DFT results

We ran DFT-HSE06 on Sr2TiSnO6 (P4/mmm, no. 123) (on the lattice of Ba2TiSnO6) and found that its calculated band gap is 3.21 eV.